DFT results

[DFT (r2SCAN)] a-InZnO (In:Zn = 1:2), Zn atom (bonded to 4 O; 3.33 Å from the defect) at an O vacancy (charge +2; the missing O was bonded to 2 In and 2 Zn; nearest metals In at 2.4 Å, In at 2.4 Å, Zn at 2.5 Å, Zn at 2.5 Å and Zn at 2.8 Å) (remark: not checked against measurements; a learned potential made the glass; includes a lasting rearrangement of the glass; without the cell's charged background, about 0.2 eV higher per unit of positive charge; with the core hole its sign may differ): initial-state Zn 1s binding-energy shift (relative to its element's mean in the defect-free film) = -0.08 eV, initial-state Zn 1s binding-energy shift (relative to the same atom without the defect) = -0.12 eV
[HSE06 ΔSCF on r2SCAN+rVV10 geometries] non-crystalline InGaZnO4 carrying 6.9 OH per nm² of surface, surface O atom (bonded to Ga, and to Ta of the adsorbate; 0.6 Å above the adsorbate-free surface's top heavy atom) beside the adsorbed product of the step O-H* + O-Ta(NtBu)(NEt2)2* → (O)2Ta(NtBu)(NEt2)* + HNEt2 (earlier: Ta(NtBu)(NEt2)3 binds at O-H and loses NEt2 as HNEt2), at a coverage of 0.86/nm² (remark: its lab check passed, but had no case like this; one small patch, and a learned potential made the glass; the surface is metastable, as it has a lower form; the product may have lower forms): core-level O 1s binding energy (from the vacuum level of the adsorbate-free surface, calibrated to one measured line) = 534.68 eV, core-level O 1s binding-energy shift (relative to the substrate's own line) = 0.14 eV
[r2SCAN+rVV10] clean Al(111), C atom (in C5H5; bonded to H and 2 C, and to Al of the surface) of the adsorbed product of the step CoCp2 → Co(C5H5)* + C5H5*, at a coverage of 0.91/nm² (remark: the product may have lower forms): bond length C-H = 1.08 Å, shortest bond length C-C = 1.43 Å, longest bond length C-C = 1.44 Å, bond length C-Al (to the surface) = 2.31 Å, height above the adsorbate-free surface's top heavy atom = 2.6 Å
[PBEsol on r2SCAN geometries] Al3Ru2 (No. 139), Zn diffusion via vacancies, occupying the Al lattice site, associated with a missing Al atom (remark: not checked against measurements; an upper bound; activation energies built on it missed their lab check): migration barrier (within the (001) plane) = 0.81 eV, upper bound on the migration barrier (in all three dimensions) = 3.08 eV, top of the highest hop in which the guest moves (above the lowest guest-vacancy pair) = 0.44 eV
[ωB97M(2) with measured sublimation enthalpies and rev-vdW-DF2's formation energy of the solid] the reaction Ru(EtCp)2(g) + Al(C2H5)3(g) → RuAl(s) + 11/6 EtCpH(g) + 7/2 C2H4(g) + 1/6 CH4(g), EtCpH: 1-ethylcyclopentadiene (remark: the same calculation in ωB97M-V missed its lab check): reaction enthalpy at 298 K = 2.24 eV
[hybrid DFT (HSE06)] alpha-Al2O3 (R-3c), La on Al's site next to La on Al's site, in its lowest form at each charge (remark: the supercell may bias an open shell's anisotropy; not checked against measurements): change in formation energy at a hydrostatic volume change of -1.5% (charge +1, Fermi level at the valence band top) = 854 meV, change in formation energy at a hydrostatic volume change of +1.5% (charge +1, Fermi level at the valence band top) = -835 meV, change in formation energy at -2% biaxial strain in the (001) plane (charge +1, Fermi level at the valence band top) = 2430 meV, change in formation energy at +2% biaxial strain in the (001) plane (charge +1, Fermi level at the valence band top) = -2057 meV, change in formation energy at -1% strain under uniaxial stress along [100] in the most favourable orientation (charge +1, Fermi level at the valence band top) = 382 meV, change in formation energy at +1% strain under uniaxial stress along [100] in the most favourable orientation (charge +1, Fermi level at the valence band top) = -422 meV
[DFT (r2SCAN)] a-In–Ga–Zn–O with cation ratio In:Ga:Zn = 3:1:1, O atom (bonded to 4 In; 3.57 Å from the defect) at an O vacancy with one H 2.2 Å away (charge -1; as H on metal; the missing O was bonded to 4 In; the metals nearest to the vacant site are In at 1.8 Å, In at 2.0 Å, In at 2.4 Å, In at 2.6 Å and In at 3.7 Å) (remark: such values missed their lab check; a learned potential made the glass; it may ionize in a larger cell; metals trap two of the electrons, and in HSE06 such forms are almost never as stable as charge +1): quadrupole coupling C_Q of ¹⁷O = -1.94 MHz, field-gradient asymmetry η = 0.43
[r2SCAN on HSE06 geometries] cassiterite (O2Sn), Sn-site Hg, charge -1, spin 1/2, about C2h symmetry, nucleus: Sn with 6 O at 1.97 to 2.08 Å, 3.22 Å from the atom with the most spin, mean of 2 alike: net spin on the atom (in its Voronoi cell) = 0.000 electrons
[ωB97X-D3(BJ)] the gas-phase insertion BBr3 + GeH2 → BBr2GeH2Br: Hirshfeld charge on the B in the product = 0.03 e, Hirshfeld charge on the Ge in the product = 0.23 e
[RPBE on rescaled r2SCAN geometries] NTa (No. 225), freestanding 1.91-nm-thick (111)-oriented thin film, 15 atomic layers thick, Ta-terminated top and bottom, current in the [1-21] direction at 300 K (remark: not checked against measurements): ballistic conductance per width (Fermi level shifted by -0.2 eV) = 20.6 G₀/nm, ballistic conductance per width (Fermi level shifted by -0.1 eV) = 21.5 G₀/nm, ballistic conductance per width (Fermi level shifted by +0.1 eV) = 23.6 G₀/nm, ballistic conductance per width (Fermi level shifted by +0.2 eV) = 23.7 G₀/nm
[r2SCAN molecular dynamics] initially bare Mo(100), then modified (added S: 1.3 per nm²), recoil ejection of S from the surface, kick along the outward normal to the S atom, which has 5 S-Mo bonds to the surface and is outermost, 0.79 nm² cell at 0 K (remark: this method missed its lab check on differences between elements' cohesive energies; r2SCAN probably overstates the slab's magnetism): threshold recoil energy = 7.18 eV, ratio of the threshold recoil energy to the frozen-atom removal energy = 1.03
[RPBE on r2SCAN+rVV10 geometries] a shorted capacitor of polar (Pca21) Hf0.5Zr0.5O2 (111) between Rh(111) electrodes, 6 cation planes thick, ordered alloy, fcc Rh strained to fit the film, abrupt single-domain model, polarization counted from cubic fluorite, with 1 O removed for each outermost cation at its top interface, polarized away from the top interface (remark: not checked against measurements): shift of the top interface's electron barrier from the stoichiometric interface's = -0.37 eV
[rev-vdW-DF2] CH2NH_ad → CH2N_ad + H_ad on the (010) facet of ScSi terminated by both Sc and Si (axis lengths c < a < b): N-H distance in the transition state (breaking bond) = 1.55 Å, magnitude of the transition state's imaginary frequency (rigid slab) = 992 cm-1, net Bader charge on the adsorbate in the transition state = -1.22 e, zero-point correction to the forward barrier = -0.16 eV
[DFT (LDA)] an antiparallel bilayer of H-WTe2 in AbA CbC stacking, sites lettered from the bottom, anions in capitals (remark: not checked against measurements): energy relative to AbA BaB stacking = 65.71 meV per unit cell, interlayer spacing between the facing atomic planes = 3.603 Å, interlayer shear mode of rigid layers = 6.9 cm-1, interlayer breathing mode of rigid layers = 18.2 cm-1
[RPBE//rev-vdW-DF2] Ni(CH2CCH2) on δ-Ni2Si(100) in the b < a < c setting, Ni-terminated, precovered with SiCl (8.6 nm⁻²), simulation cell of 1.05 nm² in the surface plane (remark: the same calculation in rev-vdW-DF2 missed its lab check on clean surfaces; the layer has a lower arrangement that the search missed; it binds differently on the clean surface): change in adsorption energy from the clean surface (positive if weaker) = 2.03 eV
[ωB97M-V/SMD//B3LYP-D4] the aqueous cleavage of the Si-N bond of Si(CH3)3-NHSiH3 (a cluster model of SiCN) by HF with H3PO4, 3 further explicit waters, etchant at 1 mol/L, its parts already together, direct path with no adduct (remark: this method missed its lab check; a lower path may exist; ωB97M-V's Si-N barriers are far below those from measured etch rates): gas-phase electronic part of the Gibbs energy barrier at 25 °C = 49.8 kJ/mol, continuum solvation part of the Gibbs energy barrier at 25 °C = -85.2 kJ/mol, zero-point part of the Gibbs energy barrier at 25 °C = 14.3 kJ/mol, thermal enthalpy part of the Gibbs energy barrier at 25 °C = -1.1 kJ/mol, entropic (-TΔS) part of the Gibbs energy barrier at 25 °C = 56.2 kJ/mol